Computed values

Calculations on the reaction Si-Si + HF → Si-F + H-Si of one molecule with one Si-Si bond in amorphous hydrogenated silicon with 10 at.% hydrogen content (simulated as H₁₂Si₁₀₈) (mean over 2 typical bonds) with PBE0-D3(BJ) on r2SCAN+rVV10 geometries (remark: barely checked against measurements; a learned potential made the glass; probably about 0.2 eV too low, to judge by coupled cluster on molecules; many such bonds gave no path) yield an activation barrier (from the molecule's lowest state beside the bond) of 0.81 eV.
With r2SCAN meta-GGA, we obtain for an In atom (neighbours O at 2.10, 2.16, 2.20 and 2.32 Å; nearest metal Ga at 3.02 Å; 2.14 Å from the defect) with the most spin in its sphere at an O vacancy (charge +1; the missing O was bonded to 1 In, 1 Ga and 1 Zn; nearest metals Ga at 1.7 Å, Zn at 2.0 Å, In at 2.1 Å, In at 3.2 Å and Zn at 3.5 Å) in amorphous In-Ga-Zn oxide (In:Ga:Zn = 2:3:1) (remark: not checked against measurements; a learned potential made the glass; this method's Ga and In couplings were 30 to 70% too small in two measured radicals; the isotropic part lacks core polarization; this form is never the stable one in HSE06) an isotropic ¹¹⁵In hyperfine coupling of 5402 MHz, a principal ¹¹⁵In hyperfine value (smallest in size) of 5304 MHz, a principal ¹¹⁵In hyperfine value (middle in size) of 5305 MHz and a principal ¹¹⁵In hyperfine value (largest in size) of 5598 MHz.